{"formula": "Cs₃PO₄", "sg": "Pnma", "xc": "DFT (r2SCAN)", "remark": "without LO-TO splitting", "ω_max(Γ) [cm-1]": 1013}
{"formula": "Mg₂VO₃", "sg": "P3̄m1", "xc": "r2SCAN+U", "Λ50 (r2SCAN+U phonon BTE, 300 K) [nm]": 23.2, "r2SCAN+U BTE 4ph share of heat-carrying phonon scattering at T = 300 K [%]": 9.1}
{"formula": "NaPtRhO4", "sg": "Imma", "case": "(110) surface", "xc": "DFT (r2SCAN)", "ionisation energy [eV]": 5.09}
{"formula": "W₂Mn₃Os", "sg": "P6₃/mmc", "xc": "DFT (r2SCAN)", "mean atomic volume [A^3/atom]": 13.6}
{"formula": "La₂Si₂As₂P₃H", "sg": "P2₁", "xc": "DFT (r2SCAN)", "E_f [eV/atom]": -0.82}
{"formula": "CuZn₂AlTe₄", "sg": "I4̄", "xc": "DFT (r2SCAN)", "ε_elec from r2SCAN": 8.20}
{"formula": "NbCuGaAl", "sg": "Pmmm", "xc": "DFT (r2SCAN)", "mean atomic volume [A^3/atom]": 14.7}
{"formula": "Hf₂TaPt₆", "sg": "P4/mmm", "case": "(103) surface", "xc": "DFT (r2SCAN)", "surface energy σ [J/m2]": 2.37}
{"formula": "Nb3TcSi8", "sg": "P4/mmm", "case": "spin-orbit: if heavy", "xc": "phonons alone in r2SCAN, at 300 K", "phonon-limited electrical resistivity at 300 K (r2SCAN, including any spin-orbit correction) [micro-ohm cm]": 18.01, "electronic mean free path ℓ at T = 300 K from r²SCAN, with any spin–orbit coupling correction included [nm]": 12.6}
{"formula": "TiB₂O₅", "sg": "P2₁/c", "xc": "hybrid DFT (HSE06)", "theoretical smallest direct band-gap energy Eg,dir [eV]": 3.82}
{"formula": "Ge2Si2IBr", "sg": "P3m1", "case": "(01-15) surface", "xc": "r2SCAN+rVV10", "remark": "perhaps lowered by a distortion", "surface energy σ [J/m2]": 0.61}
{"formula": "Co₃O₄", "sg": "Fd3̄m", "xc": "r2SCAN+U", "magnetization M [μB per atom]": 0.00}
{"formula": "Ca₃Zr₂O₇", "sg": "Cmcm", "xc": "the Bethe-Salpeter equation (on r2SCAN's bands)", "BSE-calculated electron–hole binding energy of the lowest-lying spin-singlet exciton [eV]": 0.472, "E(S1) − E(T1) [meV]": 19.9, "energy difference ΔE between the first non-dark singlet state and the lowest singlet state [meV]": 0.000, "splitting between the lowest singlet and the lowest bright exciton [meV]": 250}
{"formula": "RbIn₅Te₈", "sg": "I4̄m2", "case": "temperature: 600, bands: hse06, carriers: holes, doping: 19", "xc": "AMSET without the carriers' screening of phonons (r2SCAN's bands fitted to HSE06's, with spin-orbit coupling)", "p-type Seebeck coefficient S (10¹⁹ cm⁻³, 600 K, AMSET) [μV K⁻¹]": 398, "maximum p-type power factor at 600 K from AMSET [μW/(cm K²)]": 2.6, "doping-optimised p-type AMSET power factor along the most favourable axis at 600 K [μW/(cm K²)]": 3.5, "p-type power factor anisotropy at 600 K (AMSET, best-axis peak over worst-axis value at the same doping)": 1.6, "dimensionless figure of merit at 600 K, optimized over hole concentration, for an assumed phonon thermal conductivity": 0.14}
{"formula": "Tc₅Si₃", "sg": "Pbam", "xc": "DFT (r2SCAN)", "shear modulus μ [GPa]": 62, "Young's modulus of elasticity [GPa]": 172}
{"formula": "MgSeO4", "sg": "Imma", "xc": "a calculation of effective masses (r2SCAN on HSE06's structure, without spin-orbit coupling)", "DOS effective mass of electrons mde [m₀]": 0.51, "m*_DOS,h [m₀]": 6.49, "mean hole effective mass mh* [m₀]": 2.88, "smallest splitting between the lowest and next conduction bands near the conduction band minimum [eV]": 0.73, "m*e along the lightest axis [m₀]": 0.39, "effective electron mass mn* in the direction of largest mass [m₀]": 0.61}
{"formula": "Co₃PtAl₄", "sg": "P4/mmm", "case": "(201) surface", "xc": "DFT (r2SCAN)", "work function [eV]": 4.91}
{"formula": "Ir₂Pt₃P₁₀", "sg": "Pc", "xc": "DFT (r2SCAN)", "E_f [eV/atom]": -0.80}
{"formula": "Sr₂Ni₃O₈", "sg": "C2/m", "xc": "r2SCAN+U", "magnetization M [μB per atom]": 0.00}
{"formula": "ordered CdSb₀.₅As₁.₅", "sg": "C2", "case": "gap: HSE06, wavelength: 365, period: 100, width: 30, height: 150", "xc": "an index that was given by hand", "remark": "with an index that was given by hand", "transmittance of the wire-grid polariser at a wavelength of 365 nm [%]": 58, "thin-film refractive index (n) at λ = 365 nm": 4.00, "extinction coefficient k of the film at 365 nm": 2.44}
{"formula": "PbHfS3", "sg": "R3c", "case": "(01-12) surface", "xc": "r2SCAN+rVV10", "surface energy σ [J/m2]": 0.61}
{"formula": "Rb2BrCl5", "sg": "R-3m", "case": "(11-20) surface", "xc": "r2SCAN+rVV10", "surface energy σ [J/m2]": 0.19}
{"formula": "hexagonal MnTe", "measured": "density = 6 g/cm³ (hexagonal, 298 K)", "xc": "r2SCAN+U", "volumetric mass density [g/cm3]": 5.97, "formation energy with respect to competing phases [meV per atom]": 49}
{"formula": "GaSe", "sg": "Pnnm", "measured": "GaSe (phase not stated): electronic permittivity = 7 (single crystal, optical dielectric constant)", "xc": "r2SCAN with independent particles and HSE06's gap", "polarization-dependent absorption edge shift [eV]": 0.37, "IPA optical dielectric constant": 10.31, "photovoltaic efficiency limit for an absorber thickness of 500 nm [%]": 14.1, "α at λ = 589 nm [per μm]": 0.00}